Simulation summary

At the hybrid DFT (HSE06) level, Co2V2O7 (C2/m) shows a calculated smallest direct band-gap energy E_g,dir of 2.64 eV. At the DFT (r2SCAN) level, DyFe4Si2 (Pnnm) shows a mean atoms-in-molecules (AIM) basin volume for Dy of 15.3 Å³, a mean atoms-in-molecules (AIM) basin volume for Fe of 12.7 Å³ and a mean atoms-in-molecules (AIM) basin volume for Si of 16.5 Å³. According to r²SCAN+rVV10, SrLaAgS3 (Pnma) has an electron band mass of 0.96 mₑ. At the DFT (r2SCAN) level, In4Pd2LaNa (Amm2, orthorhombic) shows an energy width ΔE of the hyperbolic window of 0.00 eV and an average interband contribution to Im(ε) in the 800–2500 nm range of 39. At the DFT (r2SCAN) level, NbY4N5 (I4, tetragonal) shows a shortest Nb–N bond length of 2.09 angstrom and a shortest Y–N bond length of 2.37 angstrom. According to DFT (r2SCAN), Al5Pd3Y2 (Ibam, orthorhombic) has an energy width ΔE of the hyperbolic window of 0.00 eV and an average interband contribution to Im(ε) in the 800–2500 nm range of 42. According to hybrid DFT (HSE06), KRbCsSb (P-3m1, trigonal) has a calculated VBM–CBM gap of 0.83 eV. At the DFT (r2SCAN) level, Zn2SeO3F2 (Pnma, orthorhombic) shows an energy offset between the first and second valence bands of 0.00 eV. According to r²SCAN+rVV10, MoCrSe4 (P-6m2, hexagonal) has a shortest Cr–Se bond length of 2.47 angstrom and a shortest Mo–Se bond length of 2.53 angstrom. At the r²SCAN+rVV10 shifted to the HSE06 gap level, LaI3 (lanthanum iodide) (Cmcm, orthorhombic) shows a refractive index in the long-wavelength limit of 2.28, an ion-clamped dielectric constant of 5.19, a refractive index at a wavelength of 589 nm of 2.41, a double refraction at long wavelengths of 0.106, a birefringence (λ = 589 nm) of 0.131 and an Abbe number V_d of 13. At the r²SCAN+rVV10 level, Tl2(C2H2O4)(C2O4) (P21/c, monoclinic) shows a bulk modulus B of 29 GPa. According to DFT (r2SCAN), InPd3Mg2 (P-3m1, trigonal) has a G of 31.7 GPa, a modulus of elasticity of 87.2 GPa, a Poisson's ratio of 0.37, a ρ of 8.19 g/cm3, a bulk modulus (K) of 116 GPa and an A_U of 5.7.